Calculated properties

[RPBE//rev-vdW-DF2] the reaction CHCH(O)CHC* → CCHCH(C)O* + H* on Ir(111): transition-state energy relative to the adsorbed reactant = 0.63 eV